Computed values

Formula	System	Theory	Remark	Enthalpy of mixing from the two-dimensional end members MoTe2 and MoSe2 of the same structure type [meV/atom]
Mo3TeSe5	two-dimensional structure	PBEsol	doubtful: the cell and its end members may not have kept one structure	5.940